Calculated properties

reaction Ru(PhEt)(chd)* → Ru(cyclo[CH2CHCHCHCHCH])(PhEt)* + H* on Ru(0001) precovered with 10.1 H per nm², 1.59 nm² cell, PhEt: ethylbenzene, chd: 1,3-cyclohexadiene
functional: RPBE//rev-vdW-DF2
remark: the search may have missed a lower arrangement of the layer
change in transition-state energy from the clean surface, with both energies relative to the gas: 0.58 eV

elementary step CH3CH2OH* → CH3CHOH* + H* on Br-covered Mo(110) with 5.3 preadsorbed Br atoms per nm², 1.12 nm² cell
functional: RPBE//rev-vdW-DF2
remark: the barrier may be too high, as the path starts above the reactants' lowest state; the layer rearranges into a higher form than its reference, and a lower one may exist
change in transition-state energy from the clean surface, with both energies relative to the gas: 0.68 eV